We ran r2SCAN molecular dynamics on the recoil ejection of HfBr from the surface of monoclinic HfO2(-111), initially bare, with O replaced by 2 Br at 0.8 per nm² (outward-normal kick to the whole HfBr group incl. shared ligands, 6 Hf-O and 1 Br-Hf bonds to the surface, Hf 2.67 Å below the highest atom, 1.31 nm² cell, 0 K, one trajectory, 20.61 eV recoil, departing fragment = kicked atoms plus ligands that stayed on them, minus any that broke away) and found that its m_sph of the departing fragment at t = 120.48 fs is 0.00 μB, its m_sph of the departing fragment at t = 143.96 fs is 0.00 μB, its m_sph of the departing fragment at t = 170.73 fs is 0.00 μB, its m_sph of the departing fragment at t = 199.67 fs is 0.00 μB, its m_sph of the departing fragment at t = 229.71 fs is 0.00 μB and its m_sph of the departing fragment at t = 262.84 fs is 0.00 μB.